Relaxed structures from a DFT study of Be on Al's site at the Al core of the perfect 60° dislocation in AlAs (F-43m)

They can include metastable forms and reference structures, such as a clean host or a free molecule. Learned potentials proposed many of the starting structures, and made any amorphous part.

The defect in the dipole's cell (Al287As288Be, net moment 1 μB), relaxed in r2SCAN:
576
Lattice="18.933 -19.7561 -0.9002 22.6942 19.7561 0.4501 0 0 16.0645" pbc="T T T"
As 24.859 -0.431 -0.271
As 23.031 -3.707 -0.022
Al 18.337 -2.874 -0.031
Al 25.339 -2.864 -0.019
As 20.888 -6.992 0.146
Al 23.197 -6.17 0.117
As 16.095 -3.746 0.068
As 30.333 -3.448 0.137
As 20.655 -16.877 0.218
Al 23.032 -16.041 0.211
As 23.201 -13.571 0.233
Al 25.562 -12.778 0.241
As 25.619 -10.285 0.212
Al 20.942 -9.455 0.214
Al 27.962 -9.45 0.244
As 27.969 -6.93 0.172
Al 16.27 -6.189 0.22
Al 30.302 -6.007 0.23
Al 16.12 -16.054 0.281
As 16.283 -13.598 0.337
Al 18.59 -12.749 0.27
As 18.635 -10.291 0.267
Al 14.069 -9.487 0.394
As 14.011 -7.06 0.4
Al 11.625 -3.006 0.429
As 11.118 -0.626 0.354
As 11.781 -10.307 0.522
Al 32.833 -2.76 0.457
Al 9.462 -6.372 0.631
As 40.455 -0.44 0.621
As 7.141 -7.054 0.739
Al 35.848 0.454 0.688
As 9.45 -3.989 0.759
As 33.378 -0.324 0.765
As 36.499 2.854 0.8
Al 5.158 -2.842 0.894
Al 34.483 7.036 0.911
Al 32.179 3.928 0.965
As 32.167 6.331 1.017
As 5.73 -0.427 1.087
Al 8.175 0.339 1.085
Al 1.202 0.445 1.061
As 8.85 2.756 1.133
As 29.994 2.948 1.131
Al 29.843 10.292 1.115
Al 11.359 3.457 1.245
As 11.332 6.005 1.226
Al 27.586 7.084 1.18
As 13.675 9.447 1.234
As 27.544 9.506 1.207
As 25.337 6.18 1.302
Al 13.665 6.926 1.292
As 20.684 9.447 1.33
Al 16.021 10.27 1.305
Al 22.992 10.289 1.303
As 23.045 12.749 1.335
As 16.088 12.759 1.307
Al 25.352 13.607 1.296
As 16.258 2.842 1.421
Al 25.487 3.731 1.377
As 18.417 6.152 1.364
Al 20.728 6.982 1.358
Al 18.447 13.565 1.352
As 18.645 16.031 1.415
As 25.529 16.062 1.378
Al 21.022 16.879 1.423
As 14.421 -0.525 1.522
As 23.238 2.857 1.461
Al 18.569 3.684 1.451
Al 16.667 0.39 1.624
As 21.376 -0.438 1.708
As 28.407 -0.309 1.723
Al 23.644 0.419 1.691
As 19.526 -3.712 2
As 26.635 -3.642 2.028
Al 21.807 -2.877 1.957
As 24.41 -6.974 2.139
Al 19.71 -6.168 2.147
Al 14.921 -2.912 2.056
Al 28.969 -2.725 2.073
Be 30.071 0.994 2.113
Al 19.543 -16.036 2.233
Al 22.053 -12.742 2.242
As 22.11 -10.273 2.223
Al 24.44 -9.454 2.211
As 17.428 -7.011 2.228
Al 26.737 -6.127 2.156
As 17.207 -16.904 2.274
As 19.722 -13.576 2.27
As 29.124 -10.331 2.268
Al 17.493 -9.46 2.28
As 31.483 -6.903 2.261
Al 15.188 -12.739 2.358
As 15.206 -10.301 2.388
Al 12.866 -6.26 2.425
Al 33.861 -6.144 2.407
As 12.741 -3.842 2.418
As 34.02 -3.658 2.449
Al 10.634 -9.527 2.549
Al 36.453 -2.877 2.526
As 10.606 -7.126 2.614
As 36.983 -0.443 2.638
Al 39.373 0.424 2.629
Al 6.051 -6.213 2.771
Al 8.444 -3.103 2.805
Al 32.473 0.771 2.827
Al 35.515 3.786 2.828
As 6.13 -3.78 2.878
As 35.586 6.212 2.903
As 33.217 3.082 2.964
Al 31.026 7.122 3.035
As 9.009 -0.73 3.108
As 2.277 -0.411 3.065
Al 4.663 0.441 3.094
As 5.235 2.87 3.117
Al 7.673 3.625 3.139
Al 28.835 3.901 3.098
As 30.998 9.528 3.101
As 7.786 6.118 3.155
As 28.744 6.312 3.161
Al 10.161 6.897 3.217
Al 12.51 10.322 3.224
Al 26.417 10.311 3.235
As 12.667 2.729 3.284
As 14.888 6.126 3.321
Al 24.184 7.007 3.312
As 17.195 9.444 3.321
As 24.13 9.459 3.303
Al 19.526 10.268 3.339
As 26.442 12.75 3.288
Al 13.133 0.264 3.43
As 26.659 2.889 3.37
Al 14.996 3.639 3.392
As 21.9 6.158 3.369
Al 17.22 6.964 3.361
As 19.591 12.737 3.358
Al 21.922 13.577 3.354
As 22.122 16.038 3.422
Al 24.462 16.914 3.401
As 19.781 2.859 3.482
Al 22.064 3.7 3.454
As 17.898 -0.438 3.677
As 24.851 -0.432 3.736
Al 20.172 0.413 3.68
Al 27.097 0.454 3.658
As 23.034 -3.705 3.994
Al 18.339 -2.871 3.986
Al 25.343 -2.862 3.993
Al 23.199 -6.168 4.132
As 16.097 -3.742 4.084
As 30.361 -3.451 4.138
As 20.653 -16.877 4.234
Al 23.031 -16.04 4.227
As 23.201 -13.57 4.249
As 25.621 -10.282 4.228
Al 20.944 -9.453 4.229
As 20.89 -6.99 4.162
As 27.974 -6.924 4.186
Al 16.273 -6.184 4.236
Al 30.313 -6.012 4.242
Al 16.137 -16.045 4.297
Al 25.563 -12.776 4.257
Al 18.594 -12.745 4.285
As 18.637 -10.288 4.283
Al 27.964 -9.447 4.259
As 16.288 -13.592 4.353
Al 14.076 -9.477 4.411
As 14.015 -7.052 4.417
Al 11.624 -3.007 4.445
As 11.117 -0.626 4.371
As 11.788 -10.286 4.539
Al 32.871 -2.807 4.455
Al 9.461 -6.373 4.647
As 40.441 -0.436 4.636
As 33.572 -0.387 4.676
Al 35.984 0.454 4.67
As 7.141 -7.058 4.756
As 9.449 -3.989 4.776
Al 30.46 0.823 4.837
As 36.52 2.865 4.818
Al 5.16 -2.843 4.91
Al 34.495 7.062 4.928
Al 32.173 4.017 4.964
As 32.171 6.402 5.034
As 5.734 -0.428 5.104
Al 8.178 0.339 5.102
Al 1.196 0.445 5.077
As 29.936 3.167 5.122
Al 29.845 10.286 5.133
As 8.851 2.756 5.15
As 11.332 6.006 5.243
Al 27.596 7.065 5.199
As 27.549 9.492 5.226
Al 11.36 3.458 5.262
As 25.339 6.182 5.314
Al 13.666 6.927 5.309
As 13.675 9.448 5.252
As 20.685 9.446 5.346
Al 16.021 10.272 5.322
Al 22.993 10.287 5.319
As 16.086 12.763 5.324
Al 25.353 13.607 5.31
As 16.257 2.842 5.437
Al 25.491 3.735 5.357
As 18.417 6.151 5.381
Al 20.728 6.981 5.373
As 23.047 12.747 5.352
Al 18.446 13.565 5.369
As 18.643 16.034 5.431
As 25.531 16.062 5.394
Al 21.021 16.881 5.439
As 14.42 -0.525 5.538
As 23.244 2.858 5.471
Al 18.569 3.684 5.467
Al 16.666 0.39 5.64
As 21.388 -0.434 5.725
As 28.455 -0.334 5.67
Al 23.659 0.421 5.709
As 19.529 -3.71 6.016
As 26.639 -3.644 6.041
Al 21.811 -2.874 5.973
Al 14.92 -2.912 6.072
Al 28.981 -2.752 6.065
As 22.11 -10.271 6.239
Al 24.441 -9.453 6.227
As 17.43 -7.009 6.244
As 24.412 -6.972 6.154
Al 19.712 -6.165 6.163
Al 26.74 -6.129 6.173
As 17.209 -16.904 6.293
Al 19.545 -16.035 6.251
As 19.723 -13.575 6.286
Al 22.053 -12.741 6.258
As 29.124 -10.33 6.284
Al 17.495 -9.458 6.297
As 31.482 -6.899 6.282
Al 15.19 -12.737 6.374
As 15.207 -10.299 6.404
Al 12.866 -6.26 6.442
Al 33.86 -6.143 6.428
As 12.741 -3.842 6.435
As 34.017 -3.654 6.481
Al 36.453 -2.874 6.543
Al 10.633 -9.528 6.569
As 10.605 -7.126 6.631
As 36.981 -0.443 6.682
Al 39.373 0.424 6.659
Al 32.675 0.755 6.654
Al 6.051 -6.214 6.787
Al 8.444 -3.103 6.822
Al 35.504 3.791 6.839
As 6.129 -3.78 6.896
As 33.188 3.103 6.949
As 35.587 6.216 6.916
As 9.009 -0.73 7.127
As 2.278 -0.412 7.078
Al 4.664 0.44 7.108
As 5.235 2.87 7.133
Al 31.025 7.12 7.072
As 30.997 9.525 7.126
Al 7.673 3.625 7.155
Al 28.796 3.868 7.168
As 7.786 6.118 7.171
As 28.75 6.289 7.193
Al 10.161 6.897 7.232
Al 12.51 10.324 7.242
Al 26.416 10.314 7.246
As 12.667 2.73 7.301
As 14.889 6.126 7.338
Al 24.184 7.004 7.327
As 17.196 9.444 7.338
As 24.131 9.456 7.319
As 26.442 12.752 7.302
Al 13.134 0.264 7.447
As 26.62 2.903 7.382
Al 14.997 3.639 7.409
As 21.899 6.158 7.384
Al 17.221 6.964 7.377
Al 19.527 10.267 7.355
As 19.592 12.736 7.374
Al 21.923 13.577 7.369
As 22.123 16.038 7.436
Al 24.463 16.911 7.417
As 19.782 2.859 7.495
Al 22.066 3.701 7.463
Al 27.178 0.514 7.637
As 17.897 -0.439 7.691
As 24.923 -0.418 7.729
Al 20.17 0.411 7.691
As 23.042 -3.697 8.009
Al 18.338 -2.871 8.001
Al 25.353 -2.858 8.007
Al 23.202 -6.164 8.147
As 16.096 -3.743 8.099
As 20.657 -16.877 8.25
Al 23.033 -16.04 8.243
As 25.621 -10.283 8.244
Al 20.945 -9.451 8.245
As 20.893 -6.987 8.178
As 27.973 -6.928 8.203
As 30.343 -3.444 8.161
Al 16.123 -16.05 8.308
As 23.202 -13.57 8.265
Al 25.563 -12.777 8.273
Al 18.592 -12.747 8.301
As 18.638 -10.288 8.299
Al 27.964 -9.449 8.275
Al 16.272 -6.186 8.252
Al 30.307 -6.005 8.262
As 16.285 -13.595 8.368
Al 14.072 -9.483 8.427
As 14.013 -7.056 8.433
As 11.117 -0.625 8.388
Al 11.624 -3.006 8.462
Al 32.85 -2.764 8.468
As 11.784 -10.298 8.556
Al 9.461 -6.372 8.665
As 40.457 -0.44 8.65
As 33.419 -0.323 8.7
Al 35.886 0.454 8.678
As 7.14 -7.054 8.774
As 9.45 -3.988 8.792
As 36.5 2.858 8.826
Al 5.158 -2.844 8.928
Al 34.49 7.048 8.948
Al 32.176 3.953 9.022
As 5.728 -0.428 9.122
Al 8.174 0.339 9.119
Al 1.203 0.445 9.092
As 32.173 6.352 9.053
As 8.85 2.755 9.167
As 29.931 3.112 9.158
Al 27.587 7.082 9.209
As 27.545 9.504 9.239
Al 29.844 10.291 9.153
Al 11.359 3.458 9.278
As 11.332 6.006 9.259
As 25.337 6.18 9.331
Al 13.665 6.928 9.326
As 13.675 9.449 9.269
Al 16.021 10.272 9.338
Al 22.995 10.286 9.336
As 16.087 12.762 9.34
Al 25.354 13.603 9.329
Al 25.473 3.733 9.394
As 18.419 6.152 9.398
Al 20.73 6.981 9.391
As 20.686 9.446 9.364
As 23.046 12.747 9.369
Al 18.447 13.565 9.384
As 18.645 16.031 9.446
As 25.529 16.059 9.413
As 16.26 2.842 9.454
As 23.231 2.854 9.485
Al 18.572 3.684 9.483
Al 21.023 16.879 9.454
As 14.422 -0.524 9.554
As 21.393 -0.437 9.727
As 28.285 -0.374 9.745
Al 16.669 0.39 9.656
Al 23.666 0.417 9.695
As 19.528 -3.71 10.03
Al 21.81 -2.876 9.986
As 26.629 -3.659 10.061
Al 14.921 -2.912 10.088
Al 28.972 -2.771 10.112
Al 24.439 -9.458 10.243
As 24.407 -6.979 10.171
Al 19.712 -6.166 10.178
Al 26.734 -6.14 10.191
Al 30.224 0.942 10.156
As 17.205 -16.904 10.302
Al 19.541 -16.037 10.263
As 19.722 -13.576 10.301
Al 22.052 -12.743 10.273
As 22.108 -10.274 10.255
As 29.125 -10.33 10.3
Al 17.495 -9.458 10.313
As 17.429 -7.009 10.259
As 31.481 -6.895 10.298
Al 15.193 -12.737 10.392
As 15.208 -10.299 10.42
Al 33.859 -6.133 10.438
Al 12.866 -6.26 10.458
As 12.742 -3.842 10.451
As 34.017 -3.645 10.478
Al 10.633 -9.528 10.585
As 10.606 -7.127 10.647
Al 36.452 -2.869 10.554
As 36.979 -0.438 10.66
Al 39.366 0.424 10.655
Al 6.051 -6.214 10.805
Al 8.443 -3.104 10.838
Al 32.636 0.712 10.848
As 6.129 -3.781 10.912
Al 35.52 3.791 10.863
As 35.593 6.216 10.936
As 33.231 3.07 10.99
As 9.009 -0.731 11.142
As 2.27 -0.41 11.101
Al 4.659 0.441 11.128
Al 31.032 7.114 11.082
As 31 9.521 11.139
As 5.233 2.87 11.15
Al 7.671 3.625 11.172
Al 28.772 3.935 11.165
As 7.785 6.118 11.187
As 28.736 6.336 11.211
Al 10.161 6.898 11.249
As 12.668 2.729 11.316
Al 24.187 7.003 11.348
As 24.132 9.455 11.337
Al 12.51 10.327 11.258
Al 26.419 10.305 11.271
As 26.443 12.746 11.322
As 26.618 2.9 11.407
Al 14.998 3.639 11.424
As 14.889 6.127 11.354
As 21.902 6.154 11.401
Al 17.22 6.966 11.394
As 17.195 9.447 11.355
Al 19.526 10.27 11.372
As 19.589 12.74 11.392
Al 21.92 13.579 11.386
Al 24.459 16.913 11.434
Al 13.134 0.264 11.463
As 19.784 2.857 11.513
Al 22.067 3.696 11.487
As 22.118 16.04 11.457
As 17.904 -0.439 11.705
Al 20.18 0.41 11.704
Al 27.044 0.479 11.704
As 24.822 -0.442 11.764
As 23.029 -3.71 12.026
Al 18.339 -2.872 12.017
Al 25.337 -2.872 12.026
As 16.097 -3.744 12.115
As 20.887 -6.993 12.194
As 27.974 -6.927 12.221
Al 23.196 -6.173 12.165
As 30.359 -3.435 12.187
As 20.648 -16.877 12.266
Al 16.132 -16.051 12.328
Al 23.027 -16.041 12.26
As 23.199 -13.571 12.281
Al 25.562 -12.778 12.289
Al 18.593 -12.748 12.318
As 18.636 -10.29 12.316
As 25.62 -10.284 12.26
Al 20.942 -9.455 12.262
Al 27.964 -9.449 12.292
Al 16.272 -6.187 12.268
Al 30.31 -6.002 12.28
As 16.289 -13.596 12.385
Al 14.072 -9.483 12.443
As 14.013 -7.057 12.449
As 11.118 -0.627 12.403
Al 11.624 -3.007 12.478
Al 32.893 -2.773 12.494
As 11.784 -10.299 12.571
Al 9.461 -6.374 12.681
As 40.421 -0.43 12.674
Al 35.967 0.43 12.705
As 7.141 -7.06 12.79
As 9.45 -3.99 12.808
As 33.603 -0.387 12.765
As 36.523 2.85 12.846
Al 5.158 -2.842 12.943
Al 32.18 3.953 13.022
Al 34.488 7.047 12.962
As 5.732 -0.427 13.137
Al 8.176 0.339 13.134
Al 1.182 0.446 13.111
As 29.91 3.149 13.144
As 32.171 6.352 13.068
As 8.851 2.756 13.182
Al 29.845 10.284 13.169
Al 11.36 3.458 13.294
As 11.332 6.007 13.275
Al 13.666 6.929 13.341
Al 27.594 7.064 13.257
As 13.675 9.451 13.284
As 27.548 9.49 13.268
Al 25.352 13.607 13.342
Al 25.484 3.734 13.423
As 18.418 6.15 13.412
As 25.337 6.18 13.354
Al 20.729 6.98 13.405
As 20.685 9.445 13.378
Al 16.019 10.28 13.354
Al 22.993 10.286 13.352
As 23.046 12.747 13.383
As 16.081 12.774 13.358
Al 18.442 13.573 13.402
As 25.529 16.062 13.426
As 16.259 2.841 13.469
As 23.238 2.855 13.511
Al 18.571 3.682 13.499
As 18.633 16.043 13.467
Al 21.013 16.885 13.472
As 14.422 -0.525 13.569
Al 16.67 0.389 13.669
Al 23.644 0.418 13.747
As 21.377 -0.439 13.759
As 28.256 -0.376 13.757
Al 30.253 0.906 13.934
As 19.525 -3.713 14.048
Al 21.806 -2.879 14.006
As 26.621 -3.662 14.077
Al 14.92 -2.913 14.104
Al 28.961 -2.767 14.121
As 24.404 -6.982 14.187
Al 19.71 -6.168 14.195
Al 26.73 -6.142 14.206
As 17.203 -16.905 14.328
Al 19.539 -16.038 14.285
As 19.721 -13.577 14.319
Al 22.051 -12.744 14.291
As 22.107 -10.276 14.272
As 29.124 -10.33 14.317
Al 17.494 -9.46 14.329
Al 24.438 -9.46 14.259
As 17.428 -7.011 14.276
As 31.48 -6.897 14.316
Al 15.19 -12.739 14.406
As 15.206 -10.302 14.436
Al 12.865 -6.262 14.474
Al 33.856 -6.134 14.467
As 12.741 -3.844 14.467
As 34.008 -3.646 14.529
Al 10.631 -9.533 14.601
Al 36.443 -2.866 14.585
As 10.605 -7.131 14.663
As 36.955 -0.433 14.743
Al 39.351 0.425 14.705
Al 6.05 -6.212 14.818
Al 32.608 0.697 14.767
As 6.13 -3.778 14.927
Al 8.444 -3.103 14.853
Al 35.511 3.785 14.867
As 35.591 6.211 14.948
As 33.226 3.054 14.991
As 2.273 -0.411 15.109
Al 4.66 0.441 15.14
Al 31.029 7.106 15.1
As 9.01 -0.73 15.158
As 5.233 2.87 15.165
Al 7.671 3.625 15.187
As 7.785 6.118 15.203
As 28.756 6.271 15.246
As 30.998 9.514 15.156
As 12.668 2.729 15.332
Al 28.824 3.847 15.253
Al 10.161 6.897 15.265
Al 12.509 10.326 15.274
Al 26.413 10.318 15.282
As 26.441 12.755 15.335
As 26.631 2.893 15.435
Al 14.997 3.638 15.44
As 14.889 6.126 15.369
As 21.898 6.157 15.418
Al 17.22 6.965 15.408
Al 24.182 7.004 15.366
As 17.195 9.446 15.367
As 24.13 9.457 15.352
Al 19.526 10.269 15.386
As 19.59 12.739 15.404
Al 21.921 13.579 15.4
Al 24.46 16.913 15.448
Al 13.135 0.264 15.478
As 19.782 2.858 15.531
Al 22.065 3.699 15.505
As 22.12 16.04 15.467
As 17.894 -0.441 15.725
Al 20.166 0.41 15.728
Al 27.101 0.483 15.772
